Simulation summary

non-crystalline In-Zn oxide of metal composition In:Zn = 1:2, O atom (bonded to 1 In and 3 Zn at 2.06 to 2.20 Å), pristine, quenched model 7; DFT (r2SCAN) (remark: such values missed their lab check; a learned potential made the glass); quadrupole coupling C_Q of ¹⁷O 4.78 MHz; field-gradient asymmetry η 0.41
amorphous multicomponent oxide with In, Ga and Zn cations in a mole ratio of 1:2:1, O atom (bonded to 1 In and 2 Ga at 1.85 to 2.19 Å), pristine, quenched model 5; HSE06 on r2SCAN geometries (remark: such values missed their lab check; a learned potential made the glass); quadrupole coupling C_Q of ¹⁷O -3.74 MHz
amorphous multicomponent oxide with In, Ga and Zn cations in a mole ratio of 10:1:1, O atom (bonded to 2 In, 1 Ga and 1 Zn; 3.57 Å from the defect) at an O vacancy holding two H (charge +2; as one H on metal and a hydroxyl; the missing O was bonded to 2 In and 1 Ga; nearest metals Ga at 1.8 Å, In at 2.0 Å, In at 2.3 Å, In at 3.2 Å and In at 3.5 Å); HSE06 on r2SCAN geometries (remark: such values missed their lab check; a learned potential made the glass); quadrupole coupling C_Q of ¹⁷O 3.49 MHz
Ga2O3 (amorphous), O atom (bonded to 3 Ga at 1.81 to 2.05 Å) (the lower in coupling of 2 such), pristine, quenched model 8; DFT (r2SCAN) (remark: such values missed their lab check; a learned potential made the glass); quadrupole coupling C_Q of ¹⁷O 4.92 MHz; field-gradient asymmetry η 0.79
non-crystalline Ga-Zn oxide of metal composition Ga:Zn = 1:2, O atom (bonded to 1 Ga and 3 Zn; 3.45 Å from the defect) at interstitial H (charge -1; as H on metal; nearest metals Zn at 1.6 Å, Zn at 1.6 Å, Ga at 3.0 Å, Zn at 3.5 Å and Zn at 3.6 Å); DFT (r2SCAN) (remark: such values missed their lab check; a learned potential made the glass; usually not the lowest form at this charge; includes a lasting rearrangement of the glass); quadrupole coupling C_Q of ¹⁷O -2.52 MHz; field-gradient asymmetry η 0.44
non-crystalline In-Zn oxide of metal composition In:Zn = 2:1, O atom (bonded to 3 In and 1 Zn; 3.51 Å from the defect) (the higher in coupling of 2 such) at an O vacancy holding one H (charge -1; as H on metal; the missing O was bonded to 3 In; nearest metals In at 1.8 Å, In at 2.1 Å, In at 2.7 Å, In at 3.5 Å and In at 3.6 Å); LAK on r2SCAN geometries (remark: such values missed their lab check; a learned potential made the glass; it may ionize in a larger cell; metals trap two of the electrons, and in HSE06 such forms are almost never as stable as charge +1); quadrupole coupling C_Q of ¹⁷O 3.16 MHz
amorphous multicomponent oxide with In, Ga and Zn cations in a mole ratio of 1:1:4, O atom (neighbours Zn at 1.96 Å (which has 4 O), Zn at 2.04 Å (4 O), Zn at 2.05 Å (4 O), In at 2.14 Å (5 O); 2.43 Å from the defect) at an O vacancy (charge +2; the missing O was bonded to 1 In and 3 Zn; nearest metals Zn at 1.8 Å, Zn at 2.0 Å, Zn at 2.2 Å, In at 2.4 Å and Ga at 3.5 Å); HSE06 on r2SCAN geometries (remark: such values missed their lab check; a learned potential made the glass; the sign means little, as η is near 1); quadrupole coupling C_Q of ¹⁷O -2.05 MHz; field-gradient asymmetry η 0.93
non-crystalline Ga-Zn oxide of metal composition Ga:Zn = 1:1, O atom (bonded to 2 Ga and 1 Zn; 3.56 Å from the defect) at interstitial H (charge -1; as a hydroxyl; nearest metals Zn at 2.4 Å, Zn at 2.4 Å, Zn at 2.5 Å, Zn at 2.6 Å and Ga at 2.7 Å); HSE06 on r2SCAN geometries (remark: such values missed their lab check; a learned potential made the glass; metals trap two of the electrons; includes a lasting rearrangement of the glass); quadrupole coupling C_Q of ¹⁷O 5.54 MHz
non-crystalline In-Zn oxide of metal composition In:Zn = 1:1, O atom (bonded to 3 In and 1 Zn at 1.95 to 2.18 Å), pristine, quenched model 7; HSE06 on r2SCAN geometries (remark: such values missed their lab check; a learned potential made the glass; the sign means little, as η is near 1); quadrupole coupling C_Q of ¹⁷O 1.70 MHz
non-crystalline In-Ga oxide of metal composition In:Ga = 2:1, O atom (neighbours Ga at 2.00 Å (which has 5 O), In at 2.03 Å (5 O), In at 2.22 Å (6 O); 2.71 Å from the defect) at an O vacancy (charge 0; the missing O was bonded to 2 In and 1 Ga; nearest metals In at 1.7 Å, Ga at 1.9 Å, In at 2.4 Å, In at 3.4 Å and In at 3.4 Å); DFT (r2SCAN) (remark: such values missed their lab check; a learned potential made the glass; it may ionize in a larger cell); quadrupole coupling C_Q of ¹⁷O 5.29 MHz; field-gradient asymmetry η 0.17
non-crystalline In-Ga oxide of metal composition In:Ga = 1:5, O atom (bonded to 2 In and 2 Ga; 2.83 Å from the defect) at an O vacancy (charge 0; the missing O was bonded to 1 In and 2 Ga; nearest metals In at 1.4 Å, Ga at 1.5 Å, Ga at 2.5 Å, In at 3.4 Å and Ga at 3.6 Å); DFT (r2SCAN) (remark: such values missed their lab check; a learned potential made the glass); quadrupole coupling C_Q of ¹⁷O 2.42 MHz; field-gradient asymmetry η 0.78
non-crystalline In-Zn oxide of metal composition In:Zn = 5:1, O atom (bonded to 3 In and 1 Zn; 3.23 Å from the defect) at an O vacancy (charge +2; the missing O was bonded to 3 In; nearest metals In at 2.3 Å, In at 2.5 Å, In at 3.2 Å, In at 3.6 Å and In at 3.7 Å); LAK on r2SCAN geometries (remark: such values missed their lab check; a learned potential made the glass; includes a lasting rearrangement of the glass); quadrupole coupling C_Q of ¹⁷O 2.04 MHz
amorphous In-Ga-Zn oxide (In:Ga:Zn = 2:3:1), O atom (bonded to 2 Ga and 1 Zn at 1.83 to 1.96 Å), defect-free, quenched sample 3; HSE06 on r2SCAN geometries (remark: such values missed their lab check; a learned potential made the glass); quadrupole coupling C_Q of ¹⁷O 5.14 MHz
amorphous multicomponent oxide with In, Ga and Zn cations in a mole ratio of 1:3:6, O atom (bonded to 1 In, 1 Ga and 1 Zn; 3.73 Å from the defect) at an O vacancy with one H 2.9 Å away (charge -1; as H on metal; the missing O was bonded to 1 Ga and 2 Zn; the metals nearest to the vacant site are Ga at 1.5 Å, Zn at 1.7 Å, Zn at 1.8 Å, Zn at 2.7 Å and Ga at 3.3 Å); HSE06 on r2SCAN geometries (remark: such values missed their lab check; a learned potential made the glass; metals trap two of the electrons, and in HSE06 such forms are almost never as stable as charge +1); quadrupole coupling C_Q of ¹⁷O 5.04 MHz
non-crystalline Ga-Zn oxide of metal composition Ga:Zn = 1:5, O atom (bonded to 4 Zn; 3.60 Å from the defect) at an O vacancy holding one H (charge -1; as H on metal; the missing O was bonded to 1 Ga and 2 Zn; nearest metals Ga at 1.5 Å, Zn at 1.5 Å, Zn at 1.9 Å, Zn at 3.1 Å and Zn at 3.2 Å); DFT (r2SCAN) (remark: such values missed their lab check; a learned potential made the glass; it may ionize in a larger cell; metals trap two of the electrons, and in HSE06 such forms are almost never as stable as charge +1; the sign means little, as η is near 1); quadrupole coupling C_Q of ¹⁷O 2.64 MHz; field-gradient asymmetry η 0.90
amorphous multicomponent oxide with In, Ga and Zn cations in a mole ratio of 1:4:1, O atom (bonded to 1 In and 2 Ga; 2.74 Å from the defect) at an O vacancy (charge 0; the missing O was bonded to 3 Ga and 1 Zn; nearest metals Ga at 1.4 Å, Ga at 1.8 Å, Ga at 2.4 Å, Zn at 2.5 Å and Ga at 3.7 Å); HSE06 on r2SCAN geometries (remark: such values missed their lab check; a learned potential made the glass); quadrupole coupling C_Q of ¹⁷O 3.94 MHz
amorphous In-Ga-Zn oxide (In:Ga:Zn = 4:1:1), O atom (bonded to 4 In at 2.05 to 2.51 Å), defect-free, quenched sample 7; HSE06 on r2SCAN geometries (remark: such values missed their lab check; a learned potential made the glass); quadrupole coupling C_Q of ¹⁷O 2.85 MHz
InGaZnO4 (amorphous), O atom (bonded to 1 In and 3 Zn; 3.85 Å from the defect) at an O vacancy with one H 3.4 Å away (charge -1; as H on metal; the missing O was bonded to 3 In and 1 Ga; the metals nearest to the vacant site are Ga at 1.5 Å, Zn at 1.9 Å, Ga at 2.2 Å, Zn at 3.2 Å and Ga at 3.3 Å); DFT (r2SCAN) (remark: such values missed their lab check; a learned potential made the glass; metals trap two of the electrons, and in HSE06 such forms are almost never as stable as charge +1); quadrupole coupling C_Q of ¹⁷O 1.39 MHz; field-gradient asymmetry η 0.65
amorphous In-Ga oxide (In:Ga = 1:2), O atom (bonded to 2 In and 2 Ga; 3.11 Å from the defect) at an O vacancy holding two H (charge 0; as two H on metals; the missing O was bonded to 2 In and 1 Ga; nearest metals Ga at 1.9 Å, Ga at 2.7 Å, In at 2.9 Å, Ga at 3.2 Å and In at 3.3 Å); HSE06 on r2SCAN geometries (remark: such values missed their lab check; a learned potential made the glass); quadrupole coupling C_Q of ¹⁷O 3.37 MHz
amorphous multicomponent oxide with In, Ga and Zn cations in a mole ratio of 2:1:2, O atom (bonded to 3 In and 1 Zn; 3.26 Å from the defect) at an O vacancy holding one H (charge +1; as H on metal; the missing O was bonded to 1 Ga and 3 Zn; nearest metals Zn at 2.0 Å, Zn at 2.2 Å, Ga at 2.3 Å, Zn at 2.7 Å and Zn at 3.3 Å); DFT (r2SCAN) (remark: such values missed their lab check; a learned potential made the glass); quadrupole coupling C_Q of ¹⁷O -2.04 MHz; field-gradient asymmetry η 0.82
non-crystalline Ga-Zn oxide of metal composition Ga:Zn = 2:1, O atom (bonded to 1 Ga and 2 Zn; 2.37 Å from the defect) at an O vacancy holding one H (charge +1; as H on metal; the missing O was bonded to 2 Ga and 2 Zn; nearest metals Ga at 1.7 Å, Ga at 2.2 Å, Zn at 2.5 Å, Zn at 2.5 Å and Zn at 2.9 Å); LAK on r2SCAN geometries (remark: such values missed their lab check; a learned potential made the glass); quadrupole coupling C_Q of ¹⁷O 5.10 MHz
amorphous In-Ga oxide (In:Ga = 3:1), O atom (bonded to 3 In and 1 Ga at 1.99 to 2.20 Å), defect-free, quenched sample 8; DFT (r2SCAN) (remark: such values missed their lab check; a learned potential made the glass); quadrupole coupling C_Q of ¹⁷O 2.81 MHz; field-gradient asymmetry η 0.62
amorphous In-Ga-Zn oxide (In:Ga:Zn = 2:1:3), O atom (bonded to 1 In and 3 Zn; 3.02 Å from the defect) at interstitial H (charge -1; as a hydroxyl; nearest metals Zn at 2.2 Å, In at 2.4 Å, In at 2.6 Å, Zn at 2.7 Å and Zn at 2.8 Å); HSE06 on r2SCAN geometries (remark: such values missed their lab check; a learned potential made the glass; it may ionize in a larger cell; metals trap two of the electrons, and in HSE06 such forms are almost never as stable as charge +1); quadrupole coupling C_Q of ¹⁷O 1.63 MHz
amorphous In-Ga oxide (In:Ga = 1:1), O atom (bonded to 1 In and 2 Ga at 1.83 to 2.31 Å), defect-free, quenched sample 8; HSE06 on r2SCAN geometries (remark: such values missed their lab check; a learned potential made the glass); quadrupole coupling C_Q of ¹⁷O 4.23 MHz
amorphous In-Ga-Zn oxide (In:Ga:Zn = 3:2:1), O atom (bonded to 3 Ga; 3.07 Å from the defect) at an O vacancy (charge 0; the missing O was bonded to 1 In, 1 Ga and 1 Zn; nearest metals Zn at 2.1 Å, In at 2.3 Å, Ga at 2.5 Å, Ga at 2.6 Å and Zn at 3.2 Å); DFT (r2SCAN) (remark: such values missed their lab check; a learned potential made the glass); quadrupole coupling C_Q of ¹⁷O 5.68 MHz; field-gradient asymmetry η 0.42
amorphous multicomponent oxide with In, Ga and Zn cations in a mole ratio of 3:1:2, O atom (bonded to 1 In and 2 Ga; 2.67 Å from the defect) at an O vacancy holding two H (charge 0; as two H on metals; the missing O was bonded to 1 In and 2 Zn; nearest metals Zn at 2.0 Å, In at 2.0 Å, Zn at 2.3 Å, In at 3.2 Å and Ga at 3.5 Å); HSE06 on r2SCAN geometries (remark: such values missed their lab check; a learned potential made the glass); quadrupole coupling C_Q of ¹⁷O 5.36 MHz
amorphous multicomponent oxide with In, Ga and Zn cations in a mole ratio of 1:3:2, O atom (bonded to 2 In and 1 Ga; 3.01 Å from the defect) at an O vacancy (charge +2; the missing O was bonded to 2 Ga and 1 Zn; nearest metals Ga at 1.9 Å, Zn at 2.1 Å, Ga at 2.6 Å, Ga at 3.2 Å and Zn at 3.3 Å); DFT (r2SCAN) (remark: such values missed their lab check; a learned potential made the glass); quadrupole coupling C_Q of ¹⁷O 4.02 MHz; field-gradient asymmetry η 0.56
amorphous In-Ga-Zn oxide (In:Ga:Zn = 4:2:3), O atom (bonded to 1 Ga and 2 Zn; 3.63 Å from the defect) at an O vacancy (charge 0; the missing O was bonded to 2 In and 2 Zn; nearest metals Zn at 1.8 Å, In at 1.9 Å, Zn at 2.1 Å, In at 2.4 Å and Ga at 3.4 Å); DFT (r2SCAN) (remark: such values missed their lab check; a learned potential made the glass); quadrupole coupling C_Q of ¹⁷O 4.54 MHz; field-gradient asymmetry η 0.81
non-crystalline In-Zn oxide of metal composition In:Zn = 1:3, O atom (bonded to 1 In and 3 Zn; 3.00 Å from the defect) at interstitial H (charge -1; as H on metal; nearest metals Zn at 1.6 Å, Zn at 1.7 Å, Zn at 2.8 Å, Zn at 3.1 Å and Zn at 3.2 Å); LAK on r2SCAN geometries (remark: such values missed their lab check; a learned potential made the glass; usually not the lowest form at this charge; includes a lasting rearrangement of the glass); quadrupole coupling C_Q of ¹⁷O 1.10 MHz